Simulation summary

Task: estimate the r²SCAN+D3(BJ)-ATM result for Ba2LaTaO6 (R-3, no. 148).
Answer: calculated largest eigenvalue gap in the neighborhood of the Fermi level 4.222 eV and calculated energy gap between occupied and unoccupied states 4.222 eV

Q: What does HISS+SOC give for the (11-20) face of HgP2 (Cm, no. 8) (8.3 Å film) (remark: doubtful: it includes the strain energy of another functional's geometry)?
A: The γ_surf is 0.58 J/m².

Q: What does PET-MAD-S 1.6 (machine-learned potential) give for Au4Si (I-42m)?
A: The formation energy is 0.00 eV per atom.

Q: What does r2SCAN give for a neutral Mo-on-W antisite defect (site 2 of 3) in TaW5Mo6 (Immm, no. 71) (24-atom cell)?
A: The DOS within ~0.4 eV of E_F is 0.459 states/eV per atom.

Task: estimate the LDA result for SrAuAg2 (R3m, no. 160).
Answer: lowest optical-branch frequency at the BZ center (negative for an imaginary mode) 57.76 cm-1

Task: estimate the r2SCAN result for the (110) surface of ZrTi2Nb6 (C2/m) (8.3 Å film).
Answer: mean NN distance 2.617 Å, film thickness (nucleus to nucleus) 7.127 Å and closest atom–atom distance 2.512 Å

Task: estimate the PET-OMat-S (machine-learned potential) result for the (11-20) surface of HfZrAsP (P-6m2) (9.2 Å film).
Answer: γ_surf 1.58 J/m²

Q: What does HISS give for Se substituting for Te (site 5 of 5) in ordered Hf0.2Ti0.8Te2 (P-3m1, no. 164) (1 in 30)?
A: The DOS within ~0.4 eV of E_F is 0.251 states/eV per atom.

Q: What does HSE06 give for the (010) face of AgCuNiSn (Ama2, no. 40) (4.5 Å film)?
A: The calculated electronic band gap is 0.00 eV.

Task: estimate the HISS result for a neutral Au-on-Mg antisite defect in BaMgAu (P-6m2, no. 187) (24-atom cell).
Answer: DOS within ~0.4 eV of E_F 0.608 states/eV per atom

Task: estimate the r2SCAN result for As substituting for S in MgCu2SiS2Se2 (C2, no. 5) (1 in 8).
Answer: calculated largest eigenvalue gap in the neighborhood of the Fermi level 1.354 eV and calculated energy gap between occupied and unoccupied states 0.000 eV

Task: estimate the rMS-RPBEl result for the (100) face of TaIr2Ga (I4/mmm, no. 139) (4.0 Å film).
Answer: γ_surf 2.60 J/m²

Q: What does r2SCAN give for the (100) face of ScPdAuAg (I-4m2, no. 119) (4.0 Å film)?
A: The mean NN distance is 2.724 Å, the film thickness (nucleus to nucleus) is 2.675 Å and the closest atom–atom distance is 2.651 Å.

Q: What does rSCAN give for Fe6Co4PtNi (P4mm, no. 99)?
A: The DOS within ~0.4 eV of E_F is 0.607 states/eV per atom, the near-E_F spin polarization is -58.04 % and the maximum local spin moment is 3.213 μ_B.

Task: estimate the r2SCAN result for a neutral Mg vacancy in MgRuCoGe (F-43m) (32-atom cell, from the pure elements).
Answer: ΔE_f 1.68 eV

Task: estimate the PBEsol+DMFT result for RuP (C2/m, no. 12).
Answer: calculated electronic band gap 0.00 eV